Computed values

At the PBEsol level, NiPt5Si3 [Amm2] (under biaxial strain of -3% in the (001) plane) shows an average DOS within approximately ±0.2 eV of the Fermi level of 0.219 states/eV per atom, an energy difference ΔE with respect to the unstrained lattice of 10.97 meV atom⁻¹ and a mean in-plane stress (negative in compression) of -3.901 GPa.

According to PBE, TiZrHf2N4 [Pmm2] has an average DOS within approximately ±0.2 eV of the Fermi level of 0.356 states/eV per atom.

At the PBEsol level, Sr2TiRuO6 [I4/m] (+1.6% biaxial strain in the (001) plane) (remark: doubtful: the run may have ended in a false, metastable or unconverged electronic or spin state) shows an average DOS within approximately ±0.2 eV of the Fermi level of 0.565 states/eV per atom and a largest atomic spin magnetic moment of 0.004 μB.

According to r²SCAN, MgLi2Sb [P4/mmm] has an average DOS within approximately ±0.2 eV of the Fermi level of 0.181 states/eV per atom and an average Fermi velocity of 8.702 10⁵ m/s.

At the r²SCAN level, InNiZr2Zn [Cmmm] shows an average DOS within approximately ±0.2 eV of the Fermi level of 0.548 states/eV per atom.

At the LDA level, a sheet of CoSBr shows an average DOS within approximately ±0.2 eV of the Fermi level of 0.317 states/eV per atom.

According to optB88-vdW, Hg2AsBr [P3m1] has an average DOS within approximately ±0.2 eV of the Fermi level of 0.153 states/eV per atom, an average Fermi velocity of 3.311 10⁵ m/s, a modulus of rigidity (Hill average) of 3.65 GPa, an E_VRH of 10.48 GPa, an elastic constant C11 of 46.63 GPa and an elastic constant C12 of 36.04 GPa.

At the PBE level, B2 AlRu shows an average DOS within approximately ±0.2 eV of the Fermi level of 0.813 states/eV per atom and an average Fermi velocity of 5.452 10⁵ m/s.

According to PBEsol+U, VTiSr2O6 [P4/mmm] has an average DOS within approximately ±0.2 eV of the Fermi level of 0.195 states/eV per atom, a degree of spin polarisation around EF of 100 % and a largest atomic spin magnetic moment of 1.065 μB.

At the r²SCAN level, ZrTiSi4 [Amm2] (+2.4% biaxial strain in the (001) plane) shows an average DOS within approximately ±0.2 eV of the Fermi level of 0.237 states/eV per atom.

According to RPBE, MoZrN2 [P-6m2] (+3% shear, axes [1-100] and [11-20]) has an average DOS within approximately ±0.2 eV of the Fermi level of 0.526 states/eV per atom.

At the PBE level, SnRuSr2O6 [I4/m] (-0.75% uniaxial strain parallel to [110]) (remark: not the ground state) shows an average DOS within approximately ±0.2 eV of the Fermi level of 0.446 states/eV per atom, a degree of spin polarisation around EF of -99.72 %, a largest atomic spin magnetic moment of 1.410 μB, an energy difference ΔE with respect to the unstrained lattice of 0.648 meV atom⁻¹ and a uniaxial tensile stress (negative in compression) of -1.445 GPa.